Ge4S3Se in P4/mmm was studied in DFT (PBEsol) (remark: without LO-TO splitting), where its ω_max(Γ) equals 225 1/cm.